Calculated properties

Crystal; System; Method; Remark; Result
amorphous In-Zn oxide (In:Zn = 1:3); In atom (bonded to 6 O at 2.14 to 2.31 Å), defect-free, quenched sample 4; r2SCAN; "such values missed their lab check, which had only other elements; a learned potential made the glass"; "¹¹⁵In quadrupole coupling C_Q (eQV_zz/h) -147 MHz; asymmetry parameter of the nuclear quadrupole interaction 0.02"
amorphous InGaZnO4 quenched at 270 K/ps; "In atom (bonded to 5 O; 3.45 Å from the defect) at interstitial H (charge +1; as a hydroxyl; nearest metals Ga at 2.3 Å, Ga at 2.5 Å, In at 3.2 Å, Ga at 3.4 Å and In at 3.5 Å)"; HSE06 on r2SCAN geometries; "such values missed their lab check, which had only other elements; a learned potential made the glass; includes a lasting rearrangement of the glass"; ¹¹⁵In quadrupole coupling C_Q (eQV_zz/h) 77 MHz
non-crystalline In–Ga–Zn oxide with [In]:[Ga]:[Zn] = 10:1:1; In atom (bonded to 5 O at 2.09 to 2.22 Å), defect-free, melt-quenched sample 1; HSE06 on r2SCAN geometries; "such values missed their lab check, which had only other elements; a learned potential made the glass; the sign means little, as η is near 1"; ¹¹⁵In quadrupole coupling C_Q (eQV_zz/h) 266 MHz
non-crystalline In–Ga–Zn oxide with [In]:[Ga]:[Zn] = 1:1:2; "In atom (bonded to 6 O; 3.59 Å from the defect) at interstitial H (charge -1; as H on metal; nearest metals Zn at 1.8 Å, In at 1.9 Å, Zn at 2.9 Å, Ga at 3.0 Å and Zn at 3.2 Å)"; HSE06 on r2SCAN geometries; "such values missed their lab check, which had only other elements; a learned potential made the glass; usually not the lowest form at this charge"; ¹¹⁵In quadrupole coupling C_Q (eQV_zz/h) -127 MHz
amorphous In-Ga-Zn oxide (In:Ga:Zn = 4:2:3); "In atom (bonded to 6 O; 3.13 Å from the defect) at an O vacancy holding two H (charge +2; as one H on metal and a hydroxyl; the missing O was bonded to 3 In; nearest metals In at 2.1 Å, In at 2.5 Å, Zn at 2.8 Å, In at 2.9 Å and Zn at 3.4 Å)"; LAK on r2SCAN geometries; "such values missed their lab check, which had only other elements; a learned potential made the glass"; ¹¹⁵In quadrupole coupling C_Q (eQV_zz/h) -112 MHz
amorphous In-Ga-Zn oxide (In:Ga:Zn = 3:1:2); "In atom (with a share of the trapped electrons; neighbours O at 2.11, 2.15, 2.16, 2.28 and 2.41 Å; nearest metal In at 2.98 Å; 2.26 Å from the defect) at an O vacancy holding one H (charge -1; as H on metal; the missing O was bonded to 4 In; nearest metals In at 1.9 Å, In at 2.0 Å, In at 2.3 Å, In at 2.3 Å and Ga at 3.5 Å)"; r2SCAN; "such values missed their lab check, which had only other elements; a learned potential made the glass; metals trap two of the electrons, and in HSE06 such forms are almost never as stable as charge +1"; "¹¹⁵In quadrupole coupling C_Q (eQV_zz/h) 262 MHz; asymmetry parameter of the nuclear quadrupole interaction 0.29"
a-In2O3; "In atom (bonded to 6 O; 3.53 Å from the defect) at interstitial H (charge +1; as a hydroxyl; nearest metals In at 2.6 Å, In at 2.6 Å, In at 2.8 Å, In at 2.8 Å and In at 3.5 Å)"; LAK on r2SCAN geometries; "such values missed their lab check, which had only other elements; a learned potential made the glass"; ¹¹⁵In quadrupole coupling C_Q (eQV_zz/h) 143 MHz
amorphous In-Ga-Zn oxide (In:Ga:Zn = 5:1:3); "In atom (bonded to 5 O; 3.83 Å from the defect) at an O vacancy (charge 0; the missing O was bonded to 3 In and 1 Zn; nearest metals Zn at 1.6 Å, In at 2.0 Å, In at 2.2 Å, In at 2.4 Å and In at 3.6 Å)"; HSE06 on r2SCAN geometries; "such values missed their lab check, which had only other elements; a learned potential made the glass; it may ionize in a larger cell"; ¹¹⁵In quadrupole coupling C_Q (eQV_zz/h) 193 MHz